{"formula": "hexagonal ZnO", "sg": "P63mc, #186", "case": "slip by 1/3[-12-10] on the (10-10) plane, cut at d = 1.83 Å, normal strain ε_⊥ = −3% (tension positive), with the work term of the constant normal stress included", "xc": "LDA on r2SCAN geometries", "remark": "not checked against measurements", "unstable stacking fault energy (relaxed only along the normal) [mJ/m²]": 1182}
{"formula": "cubic CoAl", "sg": "Pm-3m, #221", "case": "slip by 1/2[1-11] on the (110) plane, biaxially compressed by 2% in the plane", "xc": "RPBE on r2SCAN geometries", "remark": "not checked against measurements", "unstable stacking fault energy (relaxed only along the normal) [mJ/m²]": 1277, "fault energy after the whole slip (relaxed only along the normal) [mJ/m²]": 1164}
{"formula": "cubic BAs", "sg": "F-43m, #216", "case": "slip by 1/2[1-10] on the (111) plane, on the shuffle plane, hole density n_h = 2×10²⁰ /cm³ (free carriers)", "xc": "r²SCAN", "remark": "not checked against measurements", "unstable stacking fault energy (also relaxed sideways) [mJ/m²]": 2948, "fraction of the slip at the energy's maximum (also relaxed sideways)": 0.5}
{"formula": "GaP", "sg": "F-43m", "case": "slip by 1/2[1-10] on (111), in the shuffle set, under 2% compressive biaxial strain in the plane", "xc": "LDA on r2SCAN geometries", "remark": "not checked against measurements", "unstable stacking fault energy (relaxed only along the normal) [mJ/m²]": 1382}